compound & case & functional & length of the Cd–Se bond to the leaving group [Å] & magnitude of the imaginary vibrational frequency [1/cm] & internuclear distance of the nascent Cd–O bond [Å] & angle between the incoming and leaving groups at the reaction center [°] \\
\hline
the second transition state in the aqueous cleavage of the Cd-Se bond of Cd(OH)(H2O)2-SeH (a cluster model of CdSe) by HF & 3 further explicit waters, etchant at 1 mol/L, a path on which the metal first binds the new group; at this point: Cd-O forms and Cd-Se breaks & B3LYP-D4/C-PCM & 3.389 & 60 & 2.423 & 66 \\